Simulation summary

| Compound | Symmetry | System | Theory | Remark | Result |
|---|---|---|---|---|---|
| Si2CGe | P-4m2 | -1% biaxial strain in the (001) plane | PBE+D3(BJ) | - | density of states within about 0.2 eV of the Fermi energy 0.221 states/eV per atom; strain energy 2.253 meV per atom; half-trace of the in-plane stress tensor (compression negative) -2.059 GPa |
| W6Ag | Fmmm | +1.6% biaxial strain in the (100) plane | PBEsol | - | density of states within about 0.2 eV of the Fermi energy 0.538 states/eV per atom; half-trace of the in-plane stress tensor (compression negative) 6.568 GPa |
| RbPbInP2 | P-4m2 | - | r2SCAN | - | density of states within about 0.2 eV of the Fermi energy 0.314 states/eV per atom |
| W2Rh3Co3 | Amm2 | - | PBE | - | density of states within about 0.2 eV of the Fermi energy 0.624 states/eV per atom; spin polarisation near the Fermi level -10.06 %; maximum local spin moment 0.627 μB |
| simple cubic bismuth | - | - | LDA+SOC | - | density of states within about 0.2 eV of the Fermi energy 0.602 states/eV per atom; average band velocity magnitude at EF 12.11 10⁵ m/s |
| HfTaTi2Si4 | Pmmm | - | RPBE | - | density of states within about 0.2 eV of the Fermi energy 0.575 states/eV per atom |
| WReS4 | - | sheet | r2SCAN | - | density of states within about 0.2 eV of the Fermi energy 0.525 states/eV per atom |
| NbW2Mo2 | Fmm2 | -0.75% biaxial strain in the (001) plane | PBEsol | - | density of states within about 0.2 eV of the Fermi energy 0.474 states/eV per atom; strain energy 2.770 meV per atom; half-trace of the in-plane stress tensor (compression negative) -3.493 GPa |
| TiTaWSi6 | P2 | - | WC | - | density of states within about 0.2 eV of the Fermi energy 0.340 states/eV per atom |
| MnSiSb2 | P3m1 | +3% biaxial strain in the (0001) plane, other dimensions held | LDA | - | density of states within about 0.2 eV of the Fermi energy 0.573 states/eV per atom; average band velocity magnitude at EF 3.613 10⁵ m/s; spin polarisation near the Fermi level -40.78 %; maximum local spin moment 3.293 μB; strain energy 12.92 meV per atom; half-trace of the in-plane stress tensor (compression negative) 2.515 GPa |
| Li2GaVO4 | C2/m | - | PBEsol | - | density of states within about 0.2 eV of the Fermi energy 0.343 states/eV per atom; spin polarisation near the Fermi level 99.98 %; maximum local spin moment 1.446 μB |
| TiSnS2Se2 | - | atomically thin sheet | WC | - | density of states within about 0.2 eV of the Fermi energy 0.170 states/eV per atom |
| TiCrN | P3m1 | on the lattice of TiWN | WC | doubtful | density of states within about 0.2 eV of the Fermi energy 0.508 states/eV per atom; average band velocity magnitude at EF 3.090 10⁵ m/s |
| WTa3Si2Ge2 | Pm | - | LDA | - | density of states within about 0.2 eV of the Fermi energy 0.452 states/eV per atom |
| Au3Ag2Cu2Al2 | P3m1 | at 4.5 GPa | PBEsol | - | density of states within about 0.2 eV of the Fermi energy 0.275 states/eV per atom |
| MoSi3C4 | P3m1 | - | GFN1-xTB (tight binding) | - | density of states within about 0.2 eV of the Fermi energy 0.427 states/eV per atom; VRH shear modulus G 65.89 GPa; VRH Young's modulus 174.3 GPa; elastic constant C11 297.0 GPa; elastic constant C12 130.1 GPa; elastic constant C13 76.37 GPa |
| HfTi3Si4 | Pmmm | +4.5% biaxial strain in the (001) plane, other dimensions held | PBEsol | - | density of states within about 0.2 eV of the Fermi energy 0.612 states/eV per atom; strain energy 48.48 meV per atom; half-trace of the in-plane stress tensor (compression negative) 10.71 GPa |
| RhPt | P4/mmm | +1.6% biaxial strain in the (110) plane, other dimensions held | PBEsol | - | density of states within about 0.2 eV of the Fermi energy 1.821 states/eV per atom; strain energy 13.79 meV per atom; half-trace of the in-plane stress tensor (compression negative) 9.368 GPa |
| BiBa2NbO6 | P4/mmm | on the lattice of YBa2NbO6 | r2SCAN | - | density of states within about 0.2 eV of the Fermi energy 0.127 states/eV per atom |
| ZrPdTe2S2 | P2/m | - | AM05 | - | density of states within about 0.2 eV of the Fermi energy 0.322 states/eV per atom |
| NbRh | Pmma | +4.5% shear strain between [010] and [100] | AM05 | - | density of states within about 0.2 eV of the Fermi energy 1.014 states/eV per atom; average band velocity magnitude at EF 3.933 10⁵ m/s |
| NiAgCu2 | P2_1/m | -1% biaxial strain in the (010) plane | LDA | - | density of states within about 0.2 eV of the Fermi energy 0.495 states/eV per atom |
| AgSnAs | P4_2/mmc | - | PW91 | - | density of states within about 0.2 eV of the Fermi energy 0.307 states/eV per atom |
| CoPdNi2Ge4 | Pm | +1.5% uniaxial strain along [100] | PBE | - | density of states within about 0.2 eV of the Fermi energy 0.312 states/eV per atom |